Calculations on an ordered monolayer of the amine C18H39N (R-NH2 → RNH2*, R = octadecyl) on adsorbate-free Al(111) surface (4.15 molecules per nm², 2 per cell) with r²SCAN+rVV10 on rev-vdW-DF2 geometries (remark: this kind of calculation missed its lab check; such changes were mostly too negative; a thicker slab binds a little more weakly; its size may be too small, as electrons may leak into the layer) yield a change in work function after coating (Δφ) of -2.67 eV. Calculations on the reaction O-H* + O-AlH2(NEtMe2)* → (O)2AlH(NEtMe2)* + H2 (later ligand exchange; following O-H* + AlH3(NEtMe2) → O-AlH2(NEtMe2)* + H2; the grafted Al is bonded to one O and one OH of the surface) on hydroxylated α-Al2O3(0001), with 15.3 bridging OH per nm² (1.37 nm² cell) with HSE06-D3(BJ)//r²SCAN+rVV10 (remark: r2SCAN+rVV10 missed its lab check on barriers) yield an activation energy of 0.63 eV. With r²SCAN, we obtain for diffusion of the pair of substitutional S and a vacancy on Si sites along the coincidence interface of tetragonal MoSi2(110) with N-terminated TiN(111) (matched at 4:9 surface cells, rotated by 0.1°, TiN strained by 0.9% and 0.6%) (remark: this method missed its lab check; an idealized interface) a migration barrier E_m, [-111] direction of 1.90 eV, an in-plane migration barrier perpendicular to [-111] of 1.90 eV, an excess migration barrier over bulk for the easiest direction of 0.75 eV and a migration barrier in the easiest direction minus the bulk's, plus the segregation energy of -0.71 eV. With HSE, we obtain for substitutional Ca on the Ga site near the interface of Al2O3 on GaN(0001) (3.3 Å into the GaN from interface 1, the Ga face, (0001), of GaN against Al2O3) (remark: one site in one model; shallow levels aren't counted) an energetically favoured charge state with E_F at the top of the GaN valence band of 1 e and a stable defect charge state at E_F = E_C of GaN of -1 e.